When Ga6S6SeTe2 (C2/m) is calculated with rev-vdW-DF2, the average distance from Te to its 6 nearest neighbors is 2.924 angstrom and the average distance from Se to its 6 nearest neighbors is 2.889 angstrom. We ran LDA on a (11-20)-oriented HgO3Pb surface (R-3) (d_slab = 11.6 Å) and found that its electron affinity is 6.73 eV. We ran PET-OMat-S (machine-learned potential) on a (001)-oriented Ba2HfS2Se2 surface (I4/mmm) (d_slab = 16.2 Å) and found that its surface energy is 0.23 J/m^2. We ran PBEsol on AgAl6NiPt2 (P3m1) and found that its E_f is -0.66 eV/atom. We ran r2SCAN on a neutral Nb-on-Ti antisite in TiNbAu (P4/nmm) (24-atom cell, from the pure elements) and found that its E_f is 0.50 eV. When Pb substituting for Al (site 3 of 4) in In3Al4P6As (Cm) (1 in 12) is calculated with r2SCAN, the a-axis lattice constant is 13.40 angstrom, the lattice constant b is 4.057 angstrom, the c-axis length is 12.12 angstrom, the ⟨dNN⟩ (dopant site, 4-fold coordination) is 2.723 angstrom and the volume change per atom is 1.993 %. When a (110)-oriented Cs2STe2Zn2 surface (C2/m) (d_slab = 8.2 Å) is calculated with HSE06, the surface energy is 0.16 J/m^2. When a sheet of Br6Cu2Te (R-3) (layer count 2) is calculated with r2SCAN+D3(BJ), the cleaving energy is 0.26 J/m^2. When Cd5HgTe6 (P1) is calculated with N12-SX, the calculated maximum bandgap in the neighbourhood of the Fermi energy is 1.107 eV and the calculated energy gap between occupied and unoccupied states is 1.107 eV. We ran TASK on a neutral Li-site vacancy (V_Li) in a sheet of Br3LiSn (20-atom supercell) (remark: doubtful) and found that its electron affinity is 5.76 eV. We ran PBEsol on a Pb dopant on a Bi site (Pb_Bi) in a sheet of BiGeSbTe4 (on 1 of 4 sublattice sites) (remark: doubtful: the k-mesh, or the interpolation on it, may be too coarse) and found that its electron work function is 5.07 eV. When a (100)-oriented CuIn surface (I4/m) (d_slab = 14.1 Å) is calculated with HSE06, the average DOS within approximately ±0.2 eV of the Fermi level is 0.332 states/eV per atom. We ran PBEsol on a neutral N-site vacancy (V_N) (site 5 of 5) in B3In2N5 (Cm) (30-atom supercell) and found that its total magnetization of the cell is 0.968 μB and its maximum local spin moment is 0.238 μB. We ran PBEsol on a Si dopant on a C site (Si_C) in CNNb2 (P-6m2) (on 1 of 8 sublattice sites) and found that its average DOS within approximately ±0.4 eV of the Fermi level is 0.404 states/eV per atom. When the (010) surface of Zr2Ti3RuN6 (C2/m) (9.2 Å film) is calculated with HSE06, the calculated VBM–CBM gap is 0.00 eV. We ran PET-OMat-S (machine-learned potential) on a Ge dopant on a B site (Ge_B) (site 1 of 6) in AsB8N3P4 (Pmm2) (on 1 of 32 sublattice sites) and found that its substitutional energy is 2.41 eV.